| Compound | Case | Theory | Remark | Result |
|---|---|---|---|---|
| Si(111) with a full monolayer of H, one bound to each top Si atom | Cl atom (bonded to Si of the surface; one of 2 alike) of reacted Cl2 (split into 2 × Cl (on Si)), coverage 0.87 per nm² | r2SCAN ΔSCF on r2SCAN+rVV10 geometries | not checked against measurements; other products may be lower | core-level Cl 2p3/2 binding-energy shift (relative to Cl bonded to Cl in gaseous Cl2) -4.32 eV; initial-state part of the Cl 2p3/2 shift (relative to Cl bonded to Cl in gaseous Cl2) -1.75 eV; final-state (screening) part of the Cl 2p3/2 shift (relative to Cl bonded to Cl in gaseous Cl2) -2.57 eV |
| adsorbate-free AlN(10-10) | reaction HfCl4 → HfCl3* + Cl* (dissociative adsorption), 0.93 nm² cell | rev-vdW-DF2//r2SCAN+rVV10 | not checked against measurements | adsorption energy before reaction (negative if bound) -4.69 eV |
| decomposition of adsorbed Al(CH3)I to adsorbed AlI and adsorbed CH3 on the Mo(110) surface | - | harmonic transition-state theory on RPBE//rev-vdW-DF2 | an adsorbate has partly split; a pose with a barely broken bond is lower; no saddle, as the path falls straight to the products | log10 of the forward rate constant in s⁻¹ (200 °C) 0.2; log10 of the forward rate constant in s⁻¹ (300 °C) 2.2; log10 of the forward rate constant in s⁻¹ (400 °C) 3.6 |
| oxidation of the Si-Sn bond in the SiGeSn cluster model SiH2(OH)-SnH3 by aqueous peracetic acid | 3 further explicit waters, etchant at 1 mol/L, multistep oxidation | LC-ωPBE-D3(BJ)/SMD//B3LYP-D4 | this method missed its lab check; the change with temperature is unreliable | log10 of the Eyring rate per bond in s⁻¹ (80 °C, 1 mol/L of etchant) -0.3 |
| NH3 adsorbed on diamond(111), with one H on each top C atom | coverage 1.14 per nm², intact | RPA@PBEsol//r2SCAN+rVV10 | not checked against measurements | adsorption energy (negative if bound) -0.07 eV |
| (10-10) 180° domain boundary of R3c LiNbO3 | the X wall, at +3% biaxial strain across the polar axis | LDA on r2SCAN+rVV10 geometries | not checked against measurements; the cell's two walls differ | wall energy 121.4 mJ/m²; barrier for the whole wall to move one step 11.0 mJ/m² |
| antipolar orthorhombic (Pbca) ZrO2 doped with 6.25 cat.% Cr, charge-compensated by oxygen vacancies on 1.56% of the O sites | stress-free, one quasi-random Zr30Cr2O63 cell | r2SCAN+rVV10 | - | effective coordination number of Cr 5.8; mean bond length of Cr 2.027 Å; effective coordination number of Zr 6.7; mean bond length of Zr 2.143 Å; effective coordination number of O 3.4; mean bond length of O 2.134 Å |
| gas-phase reaction Ti(SiCl3)(NMe2)3 → Ti(NMe2)3 + SiCl3 | - | r2SCAN-D4//PBE0-D3(BJ) | not checked against measurements | bond dissociation enthalpy at 298 K 281.6 kJ/mol |
| GaF3(01-12) with one added GaF3 unit | reaction Ga* + 3 F* + 2 Hacac(g) → GaF(acac)2(g) + 2 HF(g) at the added Ga atom (originally bonded to 6 F), 2.01 nm² cell | r2SCAN+rVV10 | this method missed its lab check on which materials etch | overall reaction energy per atom removed 1.87 eV |
| the reaction Ir(hfac)* → Ir* + hfac* on Ir(111) | hfac: hexafluoroacetylacetonate | harmonic transition-state theory on optB88-vdW//rev-vdW-DF2 | the same calculation in rev-vdW-DF2 missed its lab check on barriers; the barrier may be too low, as DFT didn't follow the whole path; DFT didn't follow the whole path | log10 of the forward rate constant in s⁻¹ (200 °C) -0.1; log10 of the forward rate constant in s⁻¹ (300 °C) 2.3; log10 of the forward rate constant in s⁻¹ (400 °C) 3.9; log10 of the backward rate constant in s⁻¹ (300 °C, per site at unit coverages) 7.9 |
| gas-phase dissociation Ga(iPr)⁺ → Ga + iPr⁺ | - | ωB97M-V//ωB97X-D3(BJ) | not checked against measurements | dissociation energy at 0 K 2.41 eV |
| the reaction cyclo[C(CHCH2)CHCHCHCH]* → cyclo[C(CHCH)CHCHCHCH]* + H* on Ru(10-11) | - | harmonic transition-state theory on rev-vdW-DF2 | this method missed its lab check on barriers | log10 of the forward rate constant in s⁻¹ (200 °C) 9.8; log10 of the forward rate constant in s⁻¹ (300 °C) 10.4; log10 of the forward rate constant in s⁻¹ (400 °C) 10.8; log10 of the backward rate constant in s⁻¹ (300 °C, per site at unit coverages) 7.0 |
| reduced-density amorphous InGaZnO4 (ρ = 5.53 g cm⁻³) | Ga atom (bonded to 5 O; 3.78 Å from the defect) at interstitial H (charge -1; as H on metal; nearest metals In at 1.9 Å, In at 2.3 Å, Ga at 3.2 Å, In at 3.2 Å and In at 3.3 Å) | HSE06 on r2SCAN geometries | such values missed their lab check; a learned potential made the glass; usually not the lowest form at this charge; the sign means little, as η is near 1 | quadrupole coupling C_Q of ⁷¹Ga 6.5 MHz |
| bare Ge(100), with buckled dimers (p(2×2)) | O atom (bonded to H and C, and to Ge of the surface) of intact adsorbed iPrOH, coverage 0.78 per nm² | r2SCAN+rVV10 | - | bond length O-H 0.97 Å; bond length O-C 1.48 Å; bond length O-Ge (to the surface) 2.12 Å; height above the adsorbate-free surface's top heavy atom 1.3 Å |
| gas-phase dissociation Si(OEt)2 → Si(OEt) + OEt | - | CCSD(T)//ωB97X-D3(BJ) | not checked against measurements; a structure keeps a stray imaginary mode | bond dissociation energy at 0 K 4.82 eV |
| interstitial N inside the layer in free-standing monolayer ZrNCl (β) | - | rev-vdW-DF2 | one charge is never the lowest in HSE06 (negative U); such values missed their lab check | transition level above valence band (+1/0) 0.72 eV; transition level below conduction band (+1/0) 1.19 eV; transition level relative to the vacuum level (+1/0) -6.16 eV; transition level above valence band (0/-1) 0.90 eV; transition level below conduction band (0/-1) 1.01 eV; transition level relative to the vacuum level (0/-1) -5.98 eV |
| gas-phase ion-pair formation e⁻ + MeNHNH2 → CH3NNH2⁺ + H⁻ + e⁻ | parent molecule: methylhydrazine | r2SCAN-D4//ωB97X-D3(BJ) | not checked against measurements | thermochemical threshold energy at 0 K 9.51 eV |
| an adlayer of atomic I on Ru/Si-terminated CsCl-type RuSi(110) | 0.97 nm² cell | optB88-vdW//rev-vdW-DF2 | not checked against measurements | mean formation energy per adsorbate (1.0 per nm², against I2(g)) -1.57 eV; mean formation energy per adsorbate (2.1 per nm², against I2(g)) -1.62 eV; mean formation energy per adsorbate (3.1 per nm², against I2(g)) -1.60 eV; mean formation energy per adsorbate (4.1 per nm², against I2(g)) -1.62 eV; mean formation energy per adsorbate (5.1 per nm², against I2(g)) -1.46 eV; mean formation energy per adsorbate (6.2 per nm², against I2(g)) -1.37 eV |
| the reaction CHCHCHCCHO* → CHCHCHCCO* + H* on Cu(111) | - | harmonic transition-state theory on rev-vdW-DF2 | this method missed its lab check on barriers | log10 of the forward rate constant in s⁻¹ (200 °C) 5.3; log10 of the forward rate constant in s⁻¹ (300 °C) 6.8; log10 of the forward rate constant in s⁻¹ (400 °C) 7.9; log10 of the backward rate constant in s⁻¹ (300 °C, per site at unit coverages) 9.0 |
| a-Al2O3 with an OH site density of 7.2 sites/nm² | reaction C2H2N3* + H2 → triazole + H* at a full inhibitor layer of 1,2,4-triazole (bound by triazole + OH* → C2H2N3* + H2O; 2.7 per nm²), 1.11 nm² cell | r2SCAN+rVV10 | one patch of a glass that a learned potential made; the slab has a lower form | length of the new H-Al bond in the product 1.65 Å |
| gas-phase dissociative electron attachment e⁻ + MeC≡CMe → CH3CCCH2 + H⁻ | parent molecule: 2-butyne | B2GP-PLYP-D3(BJ)//ωB97X-D3(BJ) | not checked against measurements | thermochemical threshold energy at 0 K 3.27 eV |
| methylated amorphous SiO2 (a model of SiOCH), with 2.8 Si-CH3 and 1.4 OH per nm² | methylsilane adsorbed, 1.45 nm² cell | transition-state theory on optB88-vdW//r2SCAN+rVV10 | not checked against measurements; one patch of a glass that a learned potential made; the slab may have a lower form | Arrhenius activation energy of molecular desorption (250 °C) 0.46 eV; log10 of the rate constant of molecular desorption in s⁻¹ (150 °C) 9.5; log10 of the rate constant of molecular desorption in s⁻¹ (250 °C) 10.5; log10 of the rate constant of molecular desorption in s⁻¹ (350 °C) 11.2; log10 of the rate constant of molecular desorption in s⁻¹ (450 °C) 11.7 |
| t-ZrO2 | Ir-on-Zr substitution (Ir_Zr) | DD-RSH-CAM | spin-orbit coupling matters here, and is left out; less sure for a partly filled d or f shell | transition level above valence band (0/-1) 3.77 eV; transition level below conduction band (0/-1) 2.89 eV; transition level above valence band (-1/-3) 4.28 eV; transition level below conduction band (-1/-3) 2.39 eV |
| free-standing ML MoSi2N4 with O incorporated on an interior N lattice site | - | HSE06 | depends on the cell's size; not checked against measurements | formation energy when neutral (from O2 gas and N2 gas) -0.49 eV |
| polar orthorhombic (Pca2_1) HfO2, Al on 12.5% of cation sites, Si on 6.25% of cation sites, compensating O vacancies on 3.12% of O sites | stress-free, one quasi-random Hf26Al4Si2O62 cell, single domain, axis 1 the long one and 3 along the polarization as counted from fluorite | PBEsol | not checked against measurements | piezoelectric constant e33 -1.48 C/m²; piezoelectric constant e31 -0.84 C/m²; piezoelectric constant e32 -1.40 C/m²; piezoelectric constant e15 -0.21 C/m²; piezoelectric constant e24 1.01 C/m² |
| B segregated at the fcc Rh Σ5 (210)[001] symmetric tilt GB | interstitial, 3.1 solute atoms per nm² | LAK + Landauer transport | the same calculation in r2SCAN missed its lab check on pure metals' clean boundaries; may not be converged | specific resistance added to the clean boundary's 0.036 fΩ m²; specific resistance 0.338 fΩ m²; mean electron reflection probability 44.5 %; Landauer conductance per area 1.316 ×10¹⁵ S/m² |
| bare Ru(0001) versus amorphous SiO2 with 4.1 OH per nm² | initial uptake of MoCl5 with no inhibitor, precursor at 10 Pa | transition-state theory on r2SCAN+rVV10 (no better than guessing on published processes) | this method missed its lab check on sticking probabilities; first steps on ideal surfaces, not a film's selectivity; one patch of a glass that a learned potential made; the slab has a lower form; this approach missed its lab check on selectivity; uptake on Ru(0001) may be too high; uptake on SiO2 may be too low | log10 of the uptake rate on Ru(0001) over that on SiO2 (250 °C) 1.0; log10 of the uptake rate on Ru(0001) over that on SiO2 (400 °C) 1.8; log10 of the uptake rate on Ru(0001) over that on SiO2 (550 °C) 2.2 |
| single gas-phase pair of neutral Cl and Br atoms | lowest electronic state found | scalar-relativistic r2SCAN | - | highest occupied orbital energy (1.1 Å apart) -4.28 eV; highest occupied orbital energy (1.2 Å apart) -4.55 eV; highest occupied orbital energy (1.3 Å apart) -4.86 eV; highest occupied orbital energy (1.4 Å apart) -5.20 eV; highest occupied orbital energy (1.5 Å apart) -5.55 eV; highest occupied orbital energy (1.6 Å apart) -5.90 eV |
| (Sc, Nb) co-doped monoclinic ZrO2 (P21/c) with 3.12% Sc and 3.12% Nb on the cation sites | stress-free, one quasi-random Zr30ScNbO64 cell | r2SCAN+rVV10 | - | mean Bader charge of Sc 2.13 e; mean Bader charge of Zr 2.68 e; mean Bader charge of Nb 2.87 e; mean Bader charge of O -1.34 e |
| surface-bound CNH2 on (210)-oriented TiSi (silicon termination, axial lengths b < c < a) | - | r2SCAN+rVV10//rev-vdW-DF2 | the same calculation in rev-vdW-DF2 missed its lab check | formation energy (against CH4(g), NH3(g) and H2(g)) 1.43 eV |
| RuAl (CsCl structure) Σ3 (112)[1-10] STGB containing Mn substituted for Al | 1.15 solute atoms per nm² | LDA + Landauer transport | the same calculation in r2SCAN missed its lab check on pure metals' clean boundaries; what a magnetic solute adds depends strongly on the functional; the functionals differ on the solute's moment; may not be converged | specific resistance of one spin channel alone (spin up) 1.61 fΩ m²; specific resistance of one spin channel alone (spin down) 1.38 fΩ m² |
| otherwise clean Si(001)-2×1 with one Sn atom in the nearest like top site not bonded to the site | reaction Cl* + H* → HCl(g) (recombinative desorption) at neighbouring atoms of two dimers in one row (Si-Cl and Si-H), 2.36 nm² cell | RPBE//r2SCAN+rVV10 | not checked against measurements; a state with two lone dangling bonds may have a lower, spin-polarized form | reaction energy (to the separated products) 1.98 eV; reaction energy (to the adsorbed products, before desorption) 1.96 eV; desorption energy of the gaseous product 0.02 eV |